Computed values

At the r2SCAN+rVV10 level, the monoclinic P21/c phase of ZrO2 with 3.12 cat.% Mg, a compensating O-vacancy site fraction of 1.56% and an uncompensated one of 1.56% (fully relaxed Zr31MgO62 supercell, one special quasi-random structure) (remark: not checked against measurements) shows a polycrystalline bulk modulus in the Hill approximation of 170 GPa and a G_VRH of 87 GPa.
According to r2SCAN+rVV10, ZrO2 (polar orthorhombic, No. 29) doped with Y and V on 6.25% and 6.25% of the cation sites respectively (fully relaxed Zr28Y2V2O64 supercell, one special quasi-random structure) (remark: not checked against measurements; uncertain, as one strain is very soft) has a polycrystalline bulk modulus in the Hill approximation of 176 GPa and a G_VRH of 78 GPa.
At the PBEsol level, HfO2 (polar orthorhombic, No. 29) doped with Al and P on 3.12% and 3.12% of the cation sites respectively (fully relaxed Hf30AlPO64 supercell, one special quasi-random structure) (remark: not checked against measurements; a more distorted form of the stress-free polar phase is lower) shows a polycrystalline bulk modulus in the Hill approximation of 194 GPa and a G_VRH of 96 GPa.
At the HSE06 level, polar o-Hf0.75Zr0.25O2 with 3.12% of the cations replaced by Mg and 1.56% of the O sites left vacant as compensation (fully relaxed Hf23Zr8MgO63 supercell, one special quasi-random structure) (remark: not checked against measurements) shows a polycrystalline bulk modulus in the Hill approximation of 209 GPa and a G_VRH of 109 GPa.